Relaxed structures from a DFT study of interstitial Zn at the Ga core of the Frank partial of vacancy type in GaAs (F-43m)

They can include metastable forms and reference structures, such as a clean host or a free molecule. Learned potentials proposed many of the starting structures, and made any amorphous part.

The defect in the dipole's cell (As308Ga308Zn, charge +2), relaxed in r2SCAN:
617
Lattice="21.3215 -21.2769 -1.8854 20.0624 21.2769 1.9412 0 0 16.0337" pbc="T T T"
Ga 26.286 -11.051 0.029
As 26.288 -8.591 0.033
Ga 28.534 -7.63 0.009
As 33.072 -7.462 0.036
Ga 7.865 -6.639 0.043
As 28.508 -5.217 0.023
Ga 24.004 -4.554 0.043
As 7.915 -4.171 0.032
Ga 30.555 -3.907 0.032
Ga 10.278 -3.618 -0.031
Ga 3.354 -2.957 0.031
As 24.101 -2.117 0.039
Ga 26.357 -1.228 0.035
As 3.495 -0.473 0.043
As 37.706 -0.353 0.046
As 19.107 -18.342 0.091
Ga 21.497 -17.58 0.094
As 21.583 -15.118 0.072
Ga 23.941 -14.343 0.06
Ga 16.952 -14.096 0.077
As 23.968 -11.879 0.05
As 17.002 -11.634 0.07
Ga 19.349 -10.949 0.065
Ga 12.431 -10.399 0.077
As 19.378 -8.5 0.062
As 12.446 -7.946 0.089
Ga 21.699 -7.759 0.053
Ga 14.814 -7.389 0.059
Ga 35.275 -6.265 0.051
As 21.706 -5.312 0.053
As 14.847 -4.958 0.061
Ga 17.191 -4.328 0.067
As 35.281 -3.734 0.052
Ga 37.642 -2.85 0.056
As 17.244 -1.91 0.091
Ga 29.548 -1.715 0.064
Ga 19.554 -1.172 0.072
Ga 12.701 -0.596 0.095
Ga 14.957 2.117 0.219
As 12.604 1.736 0.871
Ga 9.469 7.562 1.784
As 7.358 6.179 1.938
As 14.091 7.653 1.924
As 9.531 10.024 1.875
Ga 11.683 11.322 1.913
Ga 27.459 -14.298 2.034
As 27.472 -11.794 2.04
Ga 29.684 -10.635 2.015
As 29.759 -8.168 2.032
Ga 25.147 -7.778 2.04
Ga 31.889 -6.799 2.04
As 25.148 -5.323 2.042
Ga 27.404 -4.402 2.027
As 31.888 -4.277 2.041
As 4.505 -3.836 2.032
Ga 6.894 -3.168 2.034
Ga 34.055 -2.936 2.047
As 27.73 -1.965 2.03
Ga 22.992 -1.252 2.049
As 7.172 -0.655 2.023
As 34.064 -0.301 2.04
Ga 4.813 0.315 2.021
Ga 31.897 1.02 2.027
As 22.988 1.175 2.046
Ga 25.28 1.97 2.033
As 4.969 2.816 2.01
As 32.162 3.493 2.02
Ga 7.376 3.601 2.018
Ga 34.552 4.045 2.023
As 25.299 4.368 2.023
As 18.536 4.524 2.044
Ga 27.64 4.933 2.018
Ga 20.82 5.307 2.026
As 34.655 6.526 2.012
As 27.728 7.362 2.004
As 20.843 7.744 1.993
Ga 30.104 7.875 2.007
Ga 23.155 8.483 1.997
Ga 16.334 8.583 1.963
As 30.125 10.327 1.999
As 23.187 10.924 1.982
As 16.306 11.025 1.95
Ga 25.525 11.607 1.988
Ga 18.61 11.866 1.964
As 25.562 14.053 1.978
As 18.636 14.322 1.956
Ga 20.977 15.104 1.966
As 21.045 17.563 1.96
As 22.681 -18.409 2.102
Ga 17.947 -17.485 2.094
As 25.118 -15.151 2.067
As 18.065 -15.009 2.08
Ga 20.428 -14.278 2.078
As 20.479 -11.815 2.068
As 13.548 -11.331 2.071
Ga 22.815 -11.05 2.056
Ga 15.902 -10.713 2.074
As 22.839 -8.591 2.054
As 15.923 -8.264 2.074
As 8.959 -7.565 2.055
Ga 18.269 -7.623 2.067
Ga 11.309 -6.961 2.064
As 18.294 -5.186 2.071
As 11.324 -4.479 2.07
Ga 20.606 -4.457 2.06
Ga 13.733 -4.114 2.067
As 20.689 -2.02 2.062
As 13.705 -1.719 2.075
Ga 16.08 -1.075 2.081
Ga 38.948 0.457 2.051
As 16.262 1.316 2.093
Ga 18.528 2.096 2.063
Ga 13.991 5.26 2.127
As 11.568 4.743 2.537
As 12.746 1.497 3.386
As 10.846 6.881 3.661
Ga 12.895 8.273 3.906
As 12.891 10.707 3.923
As 15.148 14.249 3.944
As 17.502 17.599 3.948
As 19.964 20.876 3.949
Ga 26.274 -11.051 4.045
As 26.28 -8.588 4.047
As 12.449 -7.934 4.045
Ga 28.51 -7.597 4.027
As 33.078 -7.475 4.039
As 28.495 -5.194 4.039
Ga 24.008 -4.556 4.048
Ga 30.554 -3.905 4.047
As 35.281 -3.735 4.047
Ga 3.355 -2.961 4.028
Ga 29.549 -1.714 3.981
Ga 26.36 -1.235 4.032
As 3.501 -0.477 4
Ga 1.163 0.396 3.994
As 30.531 0.494 4.039
Ga 35.361 0.529 4.036
Ga 15.041 2.112 4.026
As 8.554 2.61 4.045
As 35.621 3.055 4.03
Ga 3.751 3.648 3.996
As 21.912 4.455 4.038
Ga 31.129 4.498 4.033
Ga 24.212 5.2 4.044
Ga 17.427 5.348 4.045
As 31.213 6.949 4.017
Ga 33.581 7.489 4.019
As 24.271 7.626 4.002
As 17.436 7.78 3.986
Ga 26.609 8.281 3.986
Ga 19.73 8.589 3.997
As 26.642 10.712 3.986
As 19.747 11.035 3.975
Ga 29.015 11.255 4
Ga 15.129 11.769 3.952
Ga 22.072 11.798 3.983
As 22.119 14.253 3.972
Ga 24.473 14.969 3.983
Ga 17.467 15.129 3.956
Ga 19.873 18.4 3.958
As 19.111 -18.342 4.101
Ga 21.5 -17.583 4.106
As 21.582 -15.121 4.084
Ga 23.939 -14.347 4.074
Ga 16.951 -14.102 4.082
As 23.96 -11.881 4.063
As 17.002 -11.639 4.075
Ga 19.349 -10.951 4.072
Ga 12.439 -10.386 4.06
As 19.379 -8.501 4.07
Ga 21.701 -7.761 4.06
Ga 14.813 -7.368 4.084
Ga 7.857 -6.635 4.059
Ga 35.277 -6.267 4.057
As 21.709 -5.314 4.062
As 14.838 -4.933 4.094
Ga 17.188 -4.325 4.076
As 7.9 -4.164 4.063
Ga 37.642 -2.849 4.062
As 24.103 -2.12 4.055
As 17.244 -1.906 4.066
Ga 19.553 -1.166 4.053
Ga 12.706 -0.788 4.135
As 37.704 -0.352 4.056
Ga 8.246 0.109 4.148
As 26.392 1.146 4.052
As 19.568 1.264 4.095
Ga 21.864 2.024 4.055
As 28.742 4.128 4.051
As 15.168 4.504 4.087
Ga 10.268 -3.643 4.176
Ga 11.027 3.088 4.251
Ga 28.61 1.826 4.736
As 10.351 -1.224 4.815
Ga 9.557 7.317 5.787
As 9.596 9.871 5.833
As 7.347 6.141 5.901
As 13.992 7.522 5.939
Ga 11.683 11.299 5.924
Ga 27.493 -14.32 6.048
As 27.486 -11.811 6.036
Ga 29.712 -10.68 5.958
As 29.771 -8.195 6.005
Ga 31.892 -6.808 6.035
Ga 27.398 -4.392 6.041
As 31.903 -4.283 6.04
As 4.468 -3.851 6.041
Ga 22.957 -1.26 6.048
Ga 4.665 0.336 6.03
Ga 31.962 0.924 6.011
Ga 25.224 1.937 6.041
As 4.952 2.817 5.999
As 32.159 3.439 6.031
Ga 7.376 3.593 6.018
Ga 34.545 4.034 6.035
As 25.344 4.355 6.035
Ga 27.668 5.079 6.029
Ga 20.799 5.299 6.041
As 34.652 6.517 6.026
As 27.712 7.47 6.012
As 20.853 7.738 5.998
Ga 30.108 7.894 6.016
Ga 16.246 8.515 5.98
Ga 23.162 8.487 6.003
As 30.134 10.342 6.008
As 23.187 10.925 5.989
As 16.281 10.978 5.961
Ga 25.53 11.588 5.995
Ga 18.589 11.843 5.974
As 25.561 14.039 5.99
As 18.626 14.306 5.963
Ga 20.969 15.096 5.972
As 21.043 17.558 5.962
As 22.693 -18.407 6.114
Ga 17.948 -17.484 6.102
As 25.136 -15.152 6.075
As 18.063 -15.007 6.089
Ga 20.425 -14.277 6.086
As 20.477 -11.814 6.077
As 13.537 -11.312 6.078
Ga 22.811 -11.048 6.067
Ga 15.899 -10.728 6.079
As 22.837 -8.589 6.065
As 15.923 -8.284 6.076
Ga 25.145 -7.775 6.051
As 8.973 -7.572 6.061
Ga 18.267 -7.629 6.074
Ga 11.357 -7.09 6.077
As 25.146 -5.321 6.055
As 18.289 -5.194 6.077
As 11.41 -4.664 6.084
Ga 20.6 -4.463 6.065
Ga 13.744 -4.011 6.101
Ga 6.836 -3.168 6.064
Ga 34.079 -2.954 6.054
As 20.652 -2.027 6.065
As 27.729 -1.958 6.051
As 13.854 -1.568 6.142
Ga 16.201 -1.033 6.086
As 6.923 -0.639 6.084
As 34.123 -0.331 6.058
Ga 38.967 0.456 6.056
As 22.953 1.167 6.063
As 16.053 1.368 6.133
Ga 18.381 2.112 6.077
As 18.503 4.536 6.069
Ga 13.895 5.073 6.073
As 12.108 3.43 6.384
Ga 28.607 1.863 7.24
As 10.381 -1.188 7.342
As 10.705 6.856 7.843
Ga 29.583 -1.755 7.89
Ga 12.828 8.195 7.936
As 12.874 10.659 7.934
As 15.143 14.24 7.95
Ga 26.287 -11.051 8.046
Ga 28.537 -7.637 8.029
As 33.075 -7.464 8.047
As 28.524 -5.212 8.028
As 7.915 -4.171 8.049
Ga 10.278 -3.618 7.985
Ga 3.354 -2.958 8.047
Ga 26.318 -1.273 8.024
Ga 8.332 0.204 7.964
Ga 1.163 0.398 8.035
As 8.585 2.817 8.046
As 35.626 3.052 8.039
Ga 3.772 3.648 8.005
As 28.733 4.139 8.021
As 21.913 4.454 8.04
Ga 31.127 4.494 8.023
Ga 24.209 5.204 8.016
As 31.213 6.946 8.02
Ga 33.576 7.502 8.024
As 24.265 7.628 8.013
As 17.444 7.78 7.981
Ga 26.603 8.283 8.032
Ga 19.735 8.586 7.991
As 26.637 10.711 8.012
As 19.746 11.032 7.98
Ga 29.009 11.252 8.01
Ga 15.11 11.752 7.956
Ga 22.07 11.795 7.99
As 22.11 14.247 7.98
Ga 24.459 14.958 7.987
Ga 17.465 15.126 7.963
As 17.506 17.598 7.953
Ga 19.882 18.402 7.964
As 19.996 20.879 7.955
As 19.111 -18.341 8.108
Ga 21.5 -17.579 8.11
As 21.585 -15.117 8.089
Ga 23.942 -14.342 8.077
Ga 16.952 -14.099 8.094
As 23.968 -11.878 8.067
As 17.001 -11.636 8.087
Ga 19.347 -10.951 8.081
Ga 12.43 -10.4 8.094
As 26.289 -8.588 8.05
As 19.375 -8.502 8.079
As 12.445 -7.947 8.106
Ga 21.696 -7.763 8.069
Ga 14.813 -7.39 8.076
Ga 7.864 -6.638 8.06
Ga 35.28 -6.27 8.067
As 21.7 -5.317 8.071
As 14.845 -4.959 8.078
Ga 23.996 -4.558 8.054
Ga 17.189 -4.33 8.083
Ga 30.588 -3.935 8.06
As 35.29 -3.74 8.061
Ga 37.65 -2.852 8.07
As 24.063 -2.123 8.055
As 17.24 -1.911 8.105
Ga 19.549 -1.173 8.083
Ga 12.701 -0.595 8.111
As 3.496 -0.473 8.059
As 37.721 -0.356 8.063
As 30.526 0.488 8.073
Ga 35.386 0.527 8.053
As 26.395 1.123 8.078
As 19.557 1.257 8.051
Ga 21.843 2.025 8.051
As 15.109 4.52 8.117
Ga 17.382 5.351 8.079
Ga 14.953 2.117 8.233
Ga 10.729 4.347 8.162
As 12.6 1.736 8.889
Ga 9.47 7.559 9.801
As 14.091 7.653 9.94
As 9.533 10.02 9.892
Ga 11.685 11.32 9.928
Ga 29.685 -10.642 10.032
As 29.764 -8.171 10.048
Ga 27.43 -4.455 10.044
As 4.505 -3.836 10.049
As 7.172 -0.655 10.04
Ga 4.813 0.315 10.038
Zn 28.587 0.517 10.028
Ga 31.979 0.987 10.046
As 4.969 2.816 10.027
As 32.166 3.476 10.037
Ga 7.376 3.6 10.035
Ga 34.557 4.041 10.04
As 25.288 4.369 10.04
Ga 27.627 4.946 10.036
Ga 20.814 5.31 10.043
As 7.359 6.178 9.955
As 34.654 6.523 10.029
As 27.721 7.371 10.021
As 20.84 7.746 10.009
Ga 30.101 7.872 10.024
Ga 23.151 8.487 10.013
Ga 16.334 8.583 9.979
As 30.124 10.325 10.015
As 23.185 10.927 9.999
As 16.306 11.025 9.966
Ga 25.524 11.609 10.005
Ga 18.61 11.866 9.981
As 25.562 14.054 9.994
As 18.636 14.322 9.971
Ga 20.977 15.104 9.983
As 21.045 17.563 9.975
As 22.682 -18.408 10.119
Ga 17.951 -17.484 10.111
As 25.118 -15.152 10.084
As 18.066 -15.008 10.098
Ga 20.429 -14.277 10.094
Ga 27.459 -14.3 10.051
As 20.48 -11.814 10.085
As 27.472 -11.796 10.057
As 13.547 -11.333 10.087
Ga 22.817 -11.049 10.073
Ga 15.9 -10.716 10.09
As 22.839 -8.588 10.07
As 15.92 -8.267 10.091
Ga 25.149 -7.777 10.057
As 8.958 -7.565 10.071
Ga 18.267 -7.626 10.084
Ga 11.308 -6.962 10.081
Ga 31.899 -6.813 10.057
As 25.147 -5.311 10.059
As 18.289 -5.189 10.088
As 11.324 -4.48 10.087
Ga 20.599 -4.46 10.077
As 31.916 -4.286 10.058
Ga 13.732 -4.115 10.084
Ga 6.894 -3.167 10.051
Ga 34.084 -2.949 10.064
As 20.67 -2.023 10.079
As 27.714 -1.917 10.052
As 13.705 -1.72 10.092
Ga 22.967 -1.254 10.066
Ga 16.08 -1.076 10.098
As 34.119 -0.319 10.057
Ga 38.959 0.458 10.068
As 22.948 1.172 10.063
As 16.254 1.315 10.11
Ga 25.227 1.97 10.052
Ga 18.516 2.097 10.079
As 18.532 4.525 10.061
Ga 13.991 5.259 10.144
As 11.568 4.741 10.554
As 12.744 1.497 11.404
As 10.848 6.879 11.679
Ga 12.895 8.273 11.923
As 12.891 10.707 11.94
Ga 28.512 -7.603 12.04
Ga 3.355 -2.961 12.046
As 3.501 -0.478 12.018
Ga 1.165 0.396 12.013
As 30.523 0.489 12.016
As 26.39 1.121 12.026
Ga 15.039 2.112 12.045
As 35.626 3.055 12.048
Ga 3.751 3.647 12.013
Ga 31.126 4.492 12.048
As 31.213 6.944 12.031
Ga 33.58 7.487 12.036
As 24.267 7.629 12.018
As 17.435 7.78 12.004
Ga 26.605 8.286 12.005
Ga 19.729 8.589 12.015
As 26.64 10.715 12.003
As 19.746 11.036 11.992
Ga 29.014 11.255 12.016
Ga 15.13 11.767 11.969
Ga 22.071 11.799 12
As 15.15 14.247 11.96
As 22.119 14.254 11.99
Ga 24.472 14.969 12
Ga 17.469 15.128 11.973
As 17.505 17.597 11.965
Ga 19.876 18.399 11.975
As 19.971 20.875 11.966
As 19.111 -18.342 12.12
Ga 21.5 -17.583 12.124
As 21.582 -15.12 12.102
Ga 23.939 -14.346 12.091
Ga 16.95 -14.103 12.099
As 23.96 -11.88 12.08
As 17.001 -11.64 12.092
Ga 26.274 -11.051 12.061
Ga 19.348 -10.953 12.089
Ga 12.438 -10.387 12.076
As 26.279 -8.585 12.063
As 19.377 -8.503 12.087
As 12.448 -7.935 12.061
Ga 21.698 -7.764 12.078
As 33.08 -7.477 12.062
Ga 14.812 -7.369 12.101
Ga 7.857 -6.635 12.076
Ga 35.281 -6.272 12.076
As 21.704 -5.319 12.077
As 28.511 -5.189 12.067
As 14.837 -4.933 12.111
Ga 24 -4.559 12.071
Ga 17.185 -4.326 12.094
As 7.9 -4.164 12.08
Ga 30.587 -3.931 12.053
As 35.29 -3.74 12.072
Ga 37.649 -2.851 12.082
As 24.065 -2.124 12.074
As 17.24 -1.908 12.085
Ga 26.321 -1.274 12.08
Ga 19.549 -1.167 12.077
As 37.72 -0.354 12.073
Ga 35.386 0.529 12.062
As 19.551 1.263 12.112
Ga 21.84 2.027 12.074
As 8.554 2.609 12.063
As 28.734 4.134 12.05
As 15.168 4.504 12.105
As 21.905 4.457 12.055
Ga 24.204 5.205 12.06
Ga 17.426 5.348 12.064
Ga 10.268 -3.643 12.193
Ga 29.575 -1.751 12.189
Ga 12.707 -0.788 12.152
Ga 8.246 0.108 12.165
Ga 11.026 3.088 12.27
As 10.351 -1.224 12.833
Ga 28.604 1.86 12.841
Ga 9.558 7.315 13.803
As 7.347 6.141 13.918
As 9.598 9.868 13.85
Ga 11.685 11.297 13.943
Ga 29.712 -10.68 13.972
As 29.77 -8.194 14.022
Ga 4.665 0.335 14.048
As 4.952 2.817 14.017
As 32.159 3.438 14.043
Ga 7.376 3.593 14.035
Ga 34.544 4.033 14.05
As 25.343 4.355 14.04
Ga 27.667 5.08 14.036
As 34.652 6.516 14.042
As 13.992 7.522 13.956
As 27.711 7.47 14.027
As 20.853 7.738 14.016
Ga 30.108 7.894 14.03
Ga 16.246 8.515 13.998
Ga 23.162 8.487 14.021
As 30.133 10.342 14.023
As 23.186 10.925 14.007
As 16.281 10.978 13.98
Ga 25.53 11.588 14.014
Ga 18.589 11.843 13.992
As 25.561 14.039 14.007
As 18.626 14.306 13.981
Ga 20.969 15.096 13.99
As 21.043 17.558 13.98
As 22.693 -18.407 14.132
Ga 17.944 -17.484 14.119
As 25.136 -15.152 14.092
As 18.062 -15.007 14.107
Ga 20.424 -14.277 14.103
Ga 27.493 -14.32 14.064
As 20.477 -11.814 14.094
As 27.486 -11.81 14.053
As 13.538 -11.311 14.094
Ga 22.811 -11.048 14.085
Ga 15.9 -10.727 14.096
As 22.837 -8.589 14.081
As 15.924 -8.284 14.093
Ga 25.145 -7.774 14.07
As 8.973 -7.572 14.077
Ga 18.267 -7.629 14.092
Ga 11.358 -7.091 14.094
Ga 31.892 -6.807 14.058
As 25.146 -5.32 14.071
As 18.289 -5.194 14.094
As 11.41 -4.664 14.101
Ga 20.6 -4.463 14.084
Ga 27.398 -4.391 14.071
As 31.903 -4.283 14.071
Ga 13.744 -4.011 14.118
As 4.468 -3.851 14.059
Ga 6.836 -3.169 14.081
Ga 34.079 -2.954 14.072
As 20.652 -2.027 14.088
As 27.731 -1.958 14.059
Ga 22.956 -1.26 14.082
Ga 16.202 -1.033 14.107
As 6.923 -0.639 14.101
As 34.122 -0.331 14.056
Ga 38.967 0.456 14.079
Ga 31.959 0.922 14.079
As 22.951 1.167 14.059
Ga 25.222 1.936 14.059
Ga 18.381 2.112 14.101
As 18.503 4.537 14.088
Ga 13.895 5.074 14.091
Ga 20.799 5.299 14.061
As 13.854 -1.568 14.16
As 16.054 1.368 14.153
As 12.108 3.43 14.403
Ga 28.61 1.828 15.346
As 10.381 -1.188 15.359
As 10.705 6.857 15.86
Ga 8.332 0.204 15.981
As 26.394 1.152 16.047
Ga 3.771 3.648 16.022
As 28.741 4.134 16.019
Ga 31.129 4.499 16.037
Ga 24.217 5.199 16.031
As 31.213 6.951 16.034
Ga 33.577 7.504 16.041
As 24.269 7.625 16.029
As 17.444 7.781 15.999
Ga 12.828 8.196 15.953
Ga 19.736 8.586 16.01
As 12.874 10.659 15.953
As 26.638 10.708 16.029
As 19.747 11.032 15.998
Ga 29.01 11.252 16.026
Ga 15.109 11.753 15.975
Ga 22.07 11.794 16.008
As 15.143 14.241 15.971
As 22.11 14.247 15.998
Ga 24.459 14.958 16.005
Ga 17.465 15.126 15.981
As 17.506 17.599 15.975
Ga 19.882 18.402 15.983
As 19.996 20.879 15.975
Ga 1.161 0.397 16.053
As 30.529 0.495 16.05
Ga 35.362 0.526 16.078
As 19.572 1.258 16.069
Ga 21.866 2.022 16.07
As 8.585 2.817 16.063
As 35.62 3.052 16.056
As 15.11 4.521 16.135
As 21.92 4.452 16.057
Ga 17.383 5.351 16.098
Ga 26.606 8.279 16.05
Ga 10.728 4.348 16.179
